First-principles data

macedonite (lead titanate), Co in an interstitial position / r²SCAN (remark: a lower state may be missing) / number of singly occupied orbitals in the +3 charge state: 2 / number of singly occupied orbitals in the +2 charge state: 1 / number of singly occupied orbitals in the +1 charge state: 0.0 / μ_Co in the PAW sphere at defect charge state q = +3: 1.69 Bohr magnetons / μ_Co in the PAW sphere at defect charge state q = +2: 0.99 Bohr magnetons
α-AlF3 (space group R-3c), interstitial C / r²SCAN (remark: the spin is unsure; a lower state may be missing; the guest may have taken a host atom's site) / number of singly occupied orbitals in the +4 charge state: 0.0
B-tantalum pentoxide, substitutional Na on the Ta site / r²SCAN (remark: the spin is unsure) / number of singly occupied orbitals in the +4 charge state: 2 / number of singly occupied orbitals in the 0 charge state: 0.0 / number of singly occupied orbitals in the -1 charge state: 1 / number of singly occupied orbitals in the -2 charge state: 0.0 / number of singly occupied orbitals in the -4 charge state: 0.0
germanium (Ge), Ta on a lattice site / r²SCAN (remark: the spin is unsure) / number of singly occupied orbitals in the -1 charge state: 2 / μ_Ta in the PAW sphere at defect charge state q = -1: 1.07 Bohr magnetons
beta-Si3N4 (space group P63/m), interstitial B / r²SCAN (remark: the spin is unsure; a lower state may be missing) / number of singly occupied orbitals in the +3 charge state: 0.0 / number of singly occupied orbitals in the +2 charge state: 1 / number of singly occupied orbitals in the -3 charge state: 0.0 / μ_B in the PAW sphere at defect charge state q = +2: 0.35 Bohr magnetons
polar orthorhombic zirconia, substitutional La on the Zr site / r²SCAN / number of singly occupied orbitals in the +1 charge state: 0.0 / number of singly occupied orbitals in the 0 charge state: 1 / number of singly occupied orbitals in the -1 charge state: 0.0
ordered Ge0.25Si0.75 (space group #115), substitutional S on the Ge site, chemically ordered alloy / r²SCAN / number of singly occupied orbitals in the +2 charge state: 0.0 / number of singly occupied orbitals in the +1 charge state: 1 / number of singly occupied orbitals in the 0 charge state: 0.0 / μ_S in the PAW sphere at defect charge state q = +1: 0.03 Bohr magnetons
sinoite (disilicon dinitride oxide), substitutional K on the Si site / r²SCAN (remark: the spin is unsure) / number of singly occupied orbitals in the +2 charge state: 1 / number of singly occupied orbitals in the +1 charge state: 0.0 / number of singly occupied orbitals in the -1 charge state: 2 / number of singly occupied orbitals in the -2 charge state: 1 / number of singly occupied orbitals in the -3 charge state: 0.0 / μ_K in the PAW sphere at defect charge state q = +2: 0.00 Bohr magnetons